Calculated properties

revPBE predicts that ZnLiP (F-43m) has a second-order elastic constant C44 of 50.84 GPa, a VRH Poisson's ratio of 0.184, an isotropic aggregate V_P of 5.975 km s⁻¹, a shear sound speed (polycrystalline) of 3.717 km s⁻¹ and a Θ_D (elastic) of 480.8 K.